Simulation summary

When 5-atom rhodium cluster on an unsupported MoS2 monolayer with one out of 16 upper-layer S atoms missing (unreacted with the surface) is calculated with rev-vdW-DF2 (remark: the same calculation in r2SCAN+rVV10 missed its lab check), the energy of the heaped or upright form less the flat-lying form is -0.14 eV. When a supported Ni_5 cluster on bare θ-TaN(0001), Ta-terminated (unreacted with the surface) is calculated with RPBE (remark: the same calculation in r2SCAN+rVV10 missed its lab check), the energy of the heaped or upright form less the flat-lying form is 1.70 eV. We ran HSE06+D3(BJ)//r2SCAN+rVV10 on Ir_6 cluster on 1L-WSe2 (unreacted with the surface) (remark: the same calculation in r2SCAN+rVV10 missed its lab check) and found that its energy of the heaped or upright form less the flat-lying form is -1.53 eV. We ran HSE06+D3(BJ)//r2SCAN+rVV10 on In_6 on H-terminated Si(100)-(2×1), one H per dimer atom (unreacted with the surface) (remark: the same calculation in r2SCAN+rVV10 missed its lab check; a larger cell may hold a lower, longer shape; rests on an intact structure that is metastable against reacting with the surface; the program warned about an electronic state; the flat form isn't level) and found that its energy of the heaped or upright form less the flat-lying form is -0.74 eV. When Rh_n (n = 2) on a fluorinated α-Al2O3(0001) slab with 15.3 bridging F per nm² (unreacted with the surface) is calculated with HSE06+D3(BJ)//r2SCAN+rVV10 (remark: the same calculation in r2SCAN+rVV10 missed its lab check; the flat form isn't level), the energy of the heaped or upright form less the flat-lying form is 0.02 eV. We ran RPBE on an adsorbed tantalum cluster of 6 atoms on clean TaC(100) (unreacted with the surface) (remark: the same calculation in r2SCAN+rVV10 missed its lab check; a larger cell may hold a lower, longer shape) and found that its energy of the heaped or upright form less the flat-lying form is 1.13 eV. When an adsorbed silver cluster of 4 atoms on clean TiN(100) (unreacted with the surface) is calculated with r2SCAN+rVV10 (remark: this method missed its lab check; a larger cell may hold a lower, longer shape), the energy of the heaped or upright form less the flat-lying form is 0.73 eV. When gold cluster containing 3 atoms, supported on platinum(111) (unreacted with the surface) is calculated with r2SCAN+rVV10 (remark: this method missed its lab check; the program warned about an electronic state), the energy of the heaped or upright form less the flat-lying form is 0.74 eV. When Sn_6 on the α-cristobalite SiO2(101) surface, surface F concentration 4.9 nm⁻² (unreacted with the surface) is calculated with r2SCAN+rVV10 (remark: this method missed its lab check; the flat form isn't level), the energy of the heaped or upright form less the flat-lying form is -1.55 eV. When a 4-atom copper cluster supported on monolayer HfS2 in the 1T phase (unreacted with the surface) is calculated with HSE06+D3(BJ)//r2SCAN+rVV10 (remark: the same calculation in r2SCAN+rVV10 missed its lab check; the program warned about an electronic state; the flat form isn't level), the energy of the heaped or upright form less the flat-lying form is -0.54 eV. We ran r2SCAN+rVV10 on bismuth cluster (n = 4) on a graphene support (unreacted with the surface) (remark: this method missed its lab check) and found that its energy of the heaped or upright form less the flat-lying form is -1.50 eV. We ran RPBE on nickel cluster containing 6 atoms, supported on silver(111) (unreacted with the surface) (remark: the same calculation in r2SCAN+rVV10 missed its lab check; the program warned about an electronic state) and found that its energy of the heaped or upright form less the flat-lying form is 0.01 eV. We ran RPBE on ruthenium cluster containing 3 atoms, supported on rhodium(111) (unreacted with the surface) (remark: the same calculation in r2SCAN+rVV10 missed its lab check; its magnetic state differs between methods) and found that its energy of the heaped or upright form less the flat-lying form is 1.40 eV. We ran HSE06+D3(BJ)//r2SCAN+rVV10 on a 2-atom In cluster on bare AlN(10-10) (unreacted with the surface) (remark: the same calculation in r2SCAN+rVV10 missed its lab check) and found that its energy of the heaped or upright form less the flat-lying form is 0.93 eV. When gold cluster containing 6 atoms, supported on tungsten(110) (unreacted with the surface) is calculated with DFT (PBEsol) (remark: the same calculation in r2SCAN+rVV10 missed its lab check; a larger cell may hold a lower, longer shape), the energy of the heaped or upright form less the flat-lying form is 0.83 eV. We ran r2SCAN+rVV10 on Ti_3 cluster on 1L-WS2 (unreacted with the surface) (remark: this method missed its lab check; rests on an intact structure that is metastable against reacting with the surface) and found that its energy of the heaped or upright form less the flat-lying form is 2.83 eV. We ran DFT (PBEsol) on a 6-atom Au cluster on bare tetragonal W2N(001), of the β-Mo2N type (unreacted with the surface) (remark: the same calculation in r2SCAN+rVV10 missed its lab check; the surface is metastable, as it has a lower form; the flat form isn't level) and found that its energy of the heaped or upright form less the flat-lying form is 1.71 eV. When Mo_4/h-BN monolayer (unreacted with the surface) is calculated with rev-vdW-DF2 (remark: the same calculation in r2SCAN+rVV10 missed its lab check; the flat form isn't level), the energy of the heaped or upright form less the flat-lying form is -0.46 eV. When gold cluster containing 3 atoms, supported on molybdenum(110) (unreacted with the surface) is calculated with RPBE (remark: the same calculation in r2SCAN+rVV10 missed its lab check), the energy of the heaped or upright form less the flat-lying form is 0.94 eV. When Co_5 cluster on 1L-MoSe2 (unreacted with the surface) is calculated with r2SCAN+rVV10 (remark: this method missed its lab check; rests on an intact structure that is metastable against reacting with the surface; the flat form isn't level), the energy of the heaped or upright form less the flat-lying form is -0.51 eV. When a cluster of 6 Ir atoms on pristine, unpassivated wurtzite ZnO(10-10) (unreacted with the surface) is calculated with r2SCAN+rVV10 (remark: this method missed its lab check; a larger cell may hold a lower, longer shape; rests on an intact structure that is metastable against reacting with the surface; the flat form isn't level), the energy of the heaped or upright form less the flat-lying form is 0.06 eV. When a 2-atom copper cluster supported on monolayer SnS2 in the 1T phase (unreacted with the surface) is calculated with HSE06+D3(BJ)//r2SCAN+rVV10 (remark: the same calculation in r2SCAN+rVV10 missed its lab check; a much lower form may have been missed; the flat form isn't level), the energy of the heaped or upright form less the flat-lying form is 1.93 eV. We ran DFT (PBEsol) on an adsorbed aluminum cluster of 5 atoms on clean InP(110) (unreacted with the surface) (remark: the same calculation in r2SCAN+rVV10 missed its lab check; may include a change of the surface itself; rests on an intact structure that is metastable against reacting with the surface; the flat form isn't level) and found that its energy of the heaped or upright form less the flat-lying form is 0.21 eV. When bismuth cluster containing 6 atoms, supported on ruthenium(0001) (unreacted with the surface) is calculated with r2SCAN+rVV10 (remark: this method missed its lab check; a larger cell may hold a lower, longer shape; the program warned about an electronic state), the energy of the heaped or upright form less the flat-lying form is 5.44 eV. When a 5-atom Ni cluster on bare β-Mo2N(001) (unreacted with the surface) is calculated with DFT (PBEsol) (remark: the same calculation in r2SCAN+rVV10 missed its lab check; the flat form isn't level), the energy of the heaped or upright form less the flat-lying form is 0.69 eV. When a supported Cu_3 cluster on bare WC(0001), W-terminated (unreacted with the surface) is calculated with r2SCAN+rVV10 (remark: this method missed its lab check; the heaped form may be barely stable, or a saddle), the energy of the heaped or upright form less the flat-lying form is 1.71 eV. We ran DFT (PBEsol) on an adsorbed molybdenum cluster of 6 atoms on clean ZrN(100) (unreacted with the surface) (remark: the same calculation in r2SCAN+rVV10 missed its lab check) and found that its energy of the heaped or upright form less the flat-lying form is -0.32 eV. When Ir_2/β-Si3N4(10-10) with surface NH2 and NH densities of 4.5 and 4.5 nm⁻², respectively (unreacted with the surface) is calculated with r2SCAN+rVV10 (remark: this method missed its lab check; may include a change of the surface itself; an atom lies within the surface; a lower flat form between the capping groups may have been missed; rests on an intact structure that is metastable against reacting with the surface), the energy of the heaped or upright form less the flat-lying form is 0.14 eV. When a 5-atom Ru cluster on Cu(100) (unreacted with the surface) is calculated with DFT (PBEsol) (remark: the same calculation in r2SCAN+rVV10 missed its lab check; the program warned about an electronic state; its magnetic state differs between methods), the energy of the heaped or upright form less the flat-lying form is -0.03 eV. We ran r2SCAN+rVV10 on a 6-atom Rh cluster on bare MgO(100) (unreacted with the surface) (remark: this method missed its lab check) and found that its energy of the heaped or upright form less the flat-lying form is -2.15 eV. When a 5-atom Cu cluster on hydroxylated monoclinic HfO2(-111), with 2.3 terminal OH and 2.3 bridging OH per nm² (unreacted with the surface) is calculated with DFT (PBEsol) (remark: the same calculation in r2SCAN+rVV10 missed its lab check; the flat form isn't level), the energy of the heaped or upright form less the flat-lying form is 0.28 eV. When a 3-atom Cu cluster on bare rutile TiO2(110) (unreacted with the surface) is calculated with r2SCAN+rVV10 (remark: this method missed its lab check; depends on the slab's thickness), the energy of the heaped or upright form less the flat-lying form is -0.03 eV.